Computed values

We ran HSE06, intrinsic part, bands filled at 300 K on Bi2Ta [No. 12] and found that its spin Hall conductivity (HSE06) is -221 ħ/e S/cm and its σSH (HSE06, spin ∥ spin current) is 410 ħ/e S/cm.